Simulation summary

| Crystal | Space group | Method | Remark | Formation energy [eV per atom] |
|---|---|---|---|---|
| ZnYGaSn | Pmmm | vdW-DF3-opt2 | doubtful: it includes the strain energy of another functional's geometry | -0.49 |